First-principles data

La2Pt4ZnAg3 (space group C222), +2% biaxial strain in the (100) plane, other dimensions held
functional: r2SCAN+SOC
calculated energy band gap: 0.00 eV